## Y4In2O in P21/m, (10-1) surface, ending in In over 3 Y
r²SCAN results
direction-averaged surface stress (tensile positive): 0.4 N/m

## SrMg2Ir in Cmcm, (100) surface, ending in SrMg2Ir over SrMg2Ir
r²SCAN results
direction-averaged surface stress (tensile positive): 0.8 N/m

## VH2 in I4/mmm, (100) surface, ending in VH2 over VH2
r²SCAN results
direction-averaged surface stress (tensile positive): 0.1 N/m

## Mg2RhZn in Cmcm, orthorhombic, (001) surface, a half-occupied layer of Zn termination above Mg2Rh
r²SCAN results
direction-averaged surface stress (tensile positive): 0.8 N/m

## Fe7Co in C2/m, monoclinic, (112) surface, Fe7Co termination above Fe7Co
r²SCAN results
direction-averaged surface stress (tensile positive): 2.0 N/m

## CHKN2 in P212121, orthorhombic, (010) surface, H termination above H and CN2
r2SCAN+rVV10 results
direction-averaged surface stress (tensile positive): 0.3 N/m

## BiRuSbO6 in P-31c, trigonal, (10-10) surface, a half-occupied layer of Bi2O4 termination above RuSb
r²SCAN results
direction-averaged surface stress (tensile positive): -0.1 N/m

## U2PtC2 in I4/mmm, tetragonal, (110) surface, U2PtC2 termination above U2PtC2
r²SCAN results
direction-averaged surface stress (tensile positive): 1.7 N/m

## LaMg4Co in Pmma, orthorhombic, (101) surface, a half-occupied layer of Mg termination above La
r²SCAN results
direction-averaged surface stress (tensile positive): 0.4 N/m

## Ag3BiSe4 in C2/m, monoclinic, (110) surface, a half-occupied layer of Ag termination above 2 Se
r²SCAN results
direction-averaged surface stress (tensile positive): -0.2 N/m

## BiIn2Te4 in P4/nnc, tetragonal, (101) surface, a half-occupied layer of Te termination above a half-occupied layer of In, a half-occupied layer of Te and Te
r2SCAN+rVV10 results
direction-averaged surface stress (tensile positive): 0.0 N/m

## Co2MnAl in Fm-3m, cubic, (110) surface, Co2MnAl termination above Co2MnAl
r²SCAN results
direction-averaged surface stress (tensile positive): -0.1 N/m

## MgCoGe in P4/nmm, tetragonal, (001) surface, Mg termination above Ge
r²SCAN results
direction-averaged surface stress (tensile positive): 0.6 N/m

## La3Ag4Si4 in Immm, orthorhombic, (114) surface, Si termination above Si and LaAg
r²SCAN results
direction-averaged surface stress (tensile positive): 0.6 N/m

## BaMgMnF7 in P21/c, monoclinic, (010) surface, 2 F termination above BaF
r2SCAN+U results
direction-averaged surface stress (tensile positive): 0.5 N/m

## CsNbB2O6 in Pmn21, (010) surface, ending in O over Cs and Nb
r²SCAN results
direction-averaged surface stress (tensile positive): 0.6 N/m

## VCrMnAl in F-43m, cubic, (110) surface, VCrMnAl termination above VCrMnAl
r²SCAN results
direction-averaged surface stress (tensile positive): -1.6 N/m

## NiPtO3 in R-3, rhombohedral, (0001) surface, Ni termination above 3 O
r2SCAN+U results
direction-averaged surface stress (tensile positive): -0.9 N/m

## ErBi2O4Br in P4/mmm, tetragonal, (102) surface, O termination above O and Bi
r²SCAN results
remark: 4f levels left out
direction-averaged surface stress (tensile positive): 1.0 N/m

## Hg2ZnTe3 in Cc, monoclinic, (010) surface, Te termination above HgZnTe
r2SCAN+rVV10 results
direction-averaged surface stress (tensile positive): 0.4 N/m

## SrPtCuGa2 in P4/nmm, tetragonal, (103) surface, CuGa termination above Pt
r²SCAN results
direction-averaged surface stress (tensile positive): 0.8 N/m

## C16 Zr2Rh, (110) surface, a half-occupied layer of Zr termination above Zr
r²SCAN results
direction-averaged surface stress (tensile positive): 1.1 N/m

## Ba3Al2Se6 in C2/c, monoclinic, (010) surface, Ba termination above 2 Se
r2SCAN+rVV10 results
direction-averaged surface stress (tensile positive): 0.4 N/m

## FeB-type ZrGe, (210) surface, Ge termination above Zr
r²SCAN results
direction-averaged surface stress (tensile positive): 2.2 N/m